Within DFT-PBEsol, RuPt (space group P4/mmm) (+5.4% shear strain between [100] and [001]) is found to have a min. optical phonon freq. at Γ (imag. as negative) of 140.6 cm⁻¹.

Ag2TeBr4I2 (space group I4/m) was studied in DFT-HSE06, where its volume equals 37.1 Å³/atom.

As1 Cd4 Cs2 K2 P3 (space group Cm, #8) (at 1 GPa) was studied in DFT-HSE06 (remark: without LO-TO splitting), where its maximum zone-center phonon frequency (no LO-TO splitting) equals 307 cm⁻¹.

Within DFT-r2SCAN, Ga1 Re5 (space group Cmmm, #65) (ε_biax = +1.5% in the (100) plane) is found to have a distance from rhenium to the furthest atom in its first coordination sphere of 2.824 Å and an εzz (z normal to the (100) plane) of -1.647 %.

Within DFT-r2SCAN, Cd4 Hg1 S1 Se1 Te3 (space group Cm, #8) is found to have an electron effective mass of 0.07 m0.

Mo1 P5 Ta2 Zr2 (space group P-6m2, #187) was studied in PET-OMat-S (machine-learned potential), where its volume equals 16.6 Å³/atom.

Within r2SCAN+D3(BJ), tellurium (space group R-3, #148) (at 1.5 GPa) is found to have a calculated energy band gap of 0.66 eV. In the lab, Te (trigonal) at ambient pressure shows a band gap of 0.33 eV (300 K, direct).

Within DFT-r2SCAN, Pd5 Si4 Ti1 (space group P4/mmm, #123) is found to have a N(E) within ~0.2 eV of EF of 0.475 states/eV per atom, a spin polarization ratio near the Fermi energy of 2.85 % and a largest single-site spin moment (m_max) of 0.920 Bohr magnetons.

Within DFT-r2SCAN, VAu5 (space group P2/m) (-0.75% biaxial strain in the (001) plane) is found to have a total magnetic moment per atom of 0.00 μB/atom.

Al1 Hf1 Pd2 (space group P63/mmc, #194) was studied in PET-MAD-S 1.6 (machine-learned potential), where its B0 equals 159 GPa.

Within DFT-HSE06, Ag2 Ga2 S3 Te1 (space group C2, #5) (ε_biax = +1.5% in the (001) plane) is found to have a calculated smallest valence-to-conduction band gap at the same k-point of 1.808 eV, an energy relative to the unstrained structure of 2.490 meV atom⁻¹ and an average in-plane stress (σxx + σyy)/2 (tensile > 0) of 1.115 GPa.

Within DFT-HSE06, AlCu3 (space group P4/mmm) (remark: doubtful: it includes the strain energy of another functional's geometry) is found to have an enthalpy of formation of -0.18 eV/atom. Measurements on AlCu3 (phase not stated) find a formation enthalpy of -16.8 kcal/mol (298 K).